Computed values

Crystal, System, Theory, Remark, Result
heavily P-doped In₂O₃ (Ia-3) with 3.12% substitution on the In sublattice (9.5×10²⁰ cm⁻³), "ordered neutral dopants, site CN = 6 (O neighbors), undoped-host lattice (r2SCAN), site sym. 2, w/o SOC", r²SCAN, not checked against measurements, Fermi level relative to the conduction band minimum of the undoped host at the same electron concentration with a jellium background 1.702 eV
"α-Ga₂O₃:Sn (R-3c) with Sn_Ga on 6.25% of Ga sites, 2.6×10²¹ cm⁻³", "neutral dopants on a regular lattice, r2SCAN cell of the dopant-free crystal, SOC off", r²SCAN, not checked against measurements, electron Fermi energy referenced to the conduction band edge 1.704 eV
InSb (F-43m) at a substitutional Sn doping level of 9.0×10²⁰ cm⁻³ (In-site dopant fraction x = 6.25%), "without spin-orbit coupling, r2SCAN+rVV10 cell size and shape kept as before doping, periodically spaced neutral dopants", LAK on r2SCAN geometries, not checked against measurements, rigid-band EF − E_CBM of the pure host at equal electron concentration 0.999 eV; D(EF) for rigid bands of the pure host at matched electron density 4.1e+21 per eV per cm³
"hydrogen-doped rutile GeO₂ (P42/mnm), 2.08% O-site substitution, 1.5×10²¹ cm⁻³", "neutral dopants on a regular lattice, r2SCAN cell of the dopant-free crystal, SOC off", LAK on r2SCAN geometries, not checked against measurements; the Fermi level is uncertain, electron Fermi energy referenced to the conduction band edge 0.814 eV
InGaZnO₄ (space group R3m) with 6.25% Ta substitution on the Zn sublattice (7.7×10²⁰ cm⁻³), "crystalline, Ga and Zn in distinct layers, ordered neutral dopants, lattice constants fixed at pristine r2SCAN values, dopant site symmetry m, SOC neglected", LAK on r2SCAN geometries, not checked against measurements, electron Fermi energy referenced to the conduction band edge 1.668 eV
cubic SrTiO₃ (Pm-3m) with a 2.08% Cl fraction on the O sublattice (1.0×10²¹ cm⁻³), "neutral dopants on a regular lattice, r2SCAN cell of the dopant-free crystal, SOC off", LAK on r2SCAN geometries, not checked against measurements; forms that distort the whole host were lower, rigid-band EF − E_CBM of the pure host at equal electron concentration 0.147 eV; D(EF) for rigid bands of the pure host at matched electron density 1.3e+22 per eV per cm³
AlP (F-43m) at a substitutional Se doping level of 7.6×10²⁰ cm⁻³ (P-site dopant fraction x = 3.12%), "neutral dopants on a regular lattice, r2SCAN cell of the dopant-free crystal, SOC off", HSE06 on r2SCAN geometries, not checked against measurements, Fermi level relative to the conduction band minimum of the undoped host at the same electron concentration with a jellium background 0.369 eV
Pmc21 MgZnO₂ doped with 2.6×10^21 cm^-3 Al on Zn sites (12.5% substitution), "non-SOC calculation, ordered alloy host at its undoped r2SCAN lattice constants, periodic neutral impurity array", HSE06 on r2SCAN geometries, not checked against measurements, electron Fermi energy referenced to the conduction band edge 1.662 eV
BP (F-43m) with Se on 6.25% of the P sites (2.7×10²¹ cm⁻³), "periodic array of neutral dopants, at the undoped r2SCAN lattice, no spin-orbit coupling", LAK on r2SCAN geometries, not checked against measurements, Fermi level relative to the conduction band minimum of the undoped host at the same electron concentration with a jellium background 0.462 eV